First-principles data

crystal & symmetry & system & functional & theoretical smallest direct gap [eV] & experimental value \\
\hline
O3Y2 & P6/mmm, no. 191 & starting from the P321 structure & HSE06@PBE & 3.963 & O3Y2 (Ia-3): band gap 5.8 eV \\
GePbS2 & Pmc21, no. 26 & -1.5% uniaxial strain parallel to [100] & HSE06@PBE & 1.813 & - \\
N2NaNb & R-3m, no. 166 & under uniaxial strain of +2% in the [1-100] direction, other dimensions fixed & optB88-vdW & 1.050 & - \\
Ga3SSeTe & - & nanosheet & HSE06@PBE & 2.510 & - \\
zircon-type AsO4Y & - & +1.6% uniaxial strain parallel to [100] & PBE0@PBE & 6.374 & - \\
ScLuAl2O6 & P-3m1 & - & HSE03 & 5.646 & - \\
hexagonal GeO2 & - & - & PBEsol0 & 6.064 & band gap 6.6 eV (hexagonal, quartz type) \\
KScCd2F8 & Cm & +1.5% uniaxial strain along [010] & HSE06 & 5.710 & - \\